Calculated properties

| compound | method | result |
|---|---|---|
| chemisorbed oxygen on Al(111) | PET-MAD (a learned potential) | O adsorption energy at 1/4 ML coverage -5.42 eV; differential O adsorption energy from 1/4 to 1/2 ML -5.68 eV; O adsorption energy (θ = 1/2 → 1 ML) -6.06 eV; perpendicular stretch frequency ν⊥ of O adatoms at 1/4 ML 395 cm-1 |
| chemisorbed oxygen on Ir(111) with +3.5% lattice strain | HSE06 | O adsorption energy at 1/4 ML coverage -1.68 eV; Δφ(θ = 1/4 ML) 0.08 eV |